First-principles data

Calculations on a surface Ir atom (bonded to 9 Ir, and to Cl of the adsorbate; 1.3 Å below the adsorbate-free surface's top heavy atom; one of 3 alike) beside reacted MoOCl4 (split into Cl3MoO (on Ir and O) and Cl (on Ir)) on (2×2)-O_fcc/Ir(111) at θ_O = 0.25 (coverage 0.98 per nm²) with RPBE ΔSCF on r2SCAN+rVV10 geometries (remark: its lab check passed, but had no case like this; other products may be lower) yield a BE(Ir 4f7/2) relative to the Fermi edge with single-line experimental calibration of 60.55 eV and an EB(Ir 4f7/2) − EB(substrate Ir 4f7/2) of -0.26 eV.